Computed values

According to TASK on r²SCAN+rVV10 geometries, a parallel-plate capacitor of wurtzite-type Al0.67Sc0.33N(0001) with both Al(111) plates grounded (8 cation planes thick, ordered alloy with zigzag chains of the rarer cation, fcc Al strained to fit the film, abrupt single-domain model, with 1 N removed and 1 O added for each outermost cation at its top interface) (remark: not checked against measurements; an electrode reconstructed; carriers spilled into the film in r2SCAN+rVV10, so barriers and fields reflect a pinned band edge, not the interface; such voltages were far off in lab checks, mostly with the wrong sign) has a built-in voltage V_bi (top minus bottom electron barrier, D = 0) of -1.02 V.
At the LDA on r²SCAN+rVV10 geometries level, a short-circuited W(110)/Hf0.5Zr0.5O2(001)/W(110) capacitor with a polar Pca2_1 film (monodomain film of 8 cation planes, chemically ordered, abrupt contacts, mismatch taken up by straining the bcc W, cubic fluorite as the zero of P, top interface decorated with 1/2 extra F per cation in the topmost plane) (remark: not checked against measurements; such voltages were far off in lab checks, mostly with the wrong sign) shows a built-in voltage V_bi (top minus bottom electron barrier, D = 0) of -0.09 V.
According to PBEsol on r²SCAN+rVV10 geometries, a shorted capacitor of wurtzite Al0.67Sc0.33N (0001) on Pt(111) and under Ti-ended TiN(111) (8 cation planes thick, ordered alloy with zigzag chains of the rarer cation, fcc Pt and rock-salt TiN strained to fit the film, abrupt single-domain model) (remark: not checked against measurements; the top electrode is strained by up to 5.6%; such voltages were far off in lab checks, mostly with the wrong sign) has a built-in voltage V_bi (top minus bottom electron barrier, D = 0) of -0.73 V.
At the r²SCAN+rVV10 level, tetragonal (P4mm) PbTiO3(001) sandwiched between short-circuited Pt(001) electrodes (17 cation planes thick, ending in PbO, fcc Pt strained to fit the film, abrupt single-domain model, with Sr in place of all the outermost cations at its top interface) (remark: not checked against measurements; carriers spilled into the film in r2SCAN+rVV10, so barriers and fields reflect a pinned band edge, not the interface; such voltages were far off in lab checks, mostly with the wrong sign) shows a built-in voltage V_bi (top minus bottom electron barrier, D = 0) of -0.48 V.
At the TASK on r²SCAN+rVV10 geometries level, a shorted capacitor of wurtzite Al0.67Sc0.33N (0001) on Ti-ended TiN(111) and under Al(111) (8 cation planes thick, ordered alloy with zigzag chains of the rarer cation, rock-salt TiN and fcc Al strained to fit the film, abrupt single-domain model) (remark: not checked against measurements; the bottom electrode is strained by up to 5.6%; an electrode reconstructed; such voltages were far off in lab checks, mostly with the wrong sign) shows a built-in voltage V_bi (top minus bottom electron barrier, D = 0) of -0.03 V.
At the PBEsol on r²SCAN+rVV10 geometries level, a short-circuited Ru(0001)/Hf0.5Zr0.5O2(111)/Ru(0001) capacitor with a polar Pca2_1 film (6 cation planes thick, ordered alloy, hcp Ru strained to fit the film, abrupt single-domain model, polarization counted from cubic fluorite, with 1/2 O removed and 1/2 F added for each outermost cation at its top interface) (remark: not checked against measurements; such voltages were far off in lab checks, mostly with the wrong sign) shows a built-in voltage V_bi (top minus bottom electron barrier, D = 0) of -0.15 V.
At the PBEsol on r²SCAN+rVV10 geometries level, a short-circuited Mo(110)/Hf0.5Zr0.5O2(001)/Mo(110) capacitor with a polar Pca2_1 film (8 cation planes thick, ordered alloy, bcc Mo strained to fit the film, abrupt single-domain model, polarization counted from cubic fluorite, with 1 O removed for each outermost cation at its top interface) (remark: not checked against measurements; such voltages were far off in lab checks, mostly with the wrong sign) shows a built-in voltage V_bi (top minus bottom electron barrier, D = 0) of -0.57 V.
At the TASK on r²SCAN+rVV10 geometries level, a P4mm BaTiO3(001) ferroelectric capacitor with RuO2-terminated SrRuO3(001) top and bottom electrodes in short circuit (17 cation planes thick, ending in BaO, cubic perovskite SrRuO3 strained to fit the film, abrupt single-domain model, with Ca in place of all the outermost cations at its top interface) (remark: not checked against measurements; sensitive to spin; a band edge is near the Fermi level in r2SCAN+rVV10, so carriers may spill into the film; such voltages were far off in lab checks, mostly with the wrong sign) shows a built-in voltage V_bi (top minus bottom electron barrier, D = 0) of 0.05 V.